Calculated properties

Task: estimate the TASK on r2SCAN geometries result for Ge (Fd-3m) with V on 1.56% of the Ge sites (6.8×10²⁰ cm⁻³) (periodic array of neutral dopants, at the undoped r2SCAN lattice, no spin-orbit coupling, conduction band edge taken at L) (remark: not checked against measurements).
Answer: atom-projected weight of V at the conduction band edge EC 0.6 % and minority-minus-majority spin splitting of the conduction band minimum (CBM) 0.014 eV